Calculated properties

compound, system, method, remark, "spacing of the (q/q−1) and (q+1/q) charge transition levels, U_eff = ε(q/q−1) − ε(q+1/q), at q = -1 [eV]"
interstitial O near the interface of SiO2 on 4H-SiC(11-20), "0.0 Å into the amorphous SiO2 from interface 1, bonded to 3 Si at charge +2, bonded to 2 Si at charge -2", HISS, one site in one model; the defect moves or rebonds away from this site; the same calculation in HSE06 missed its lab check, -1.55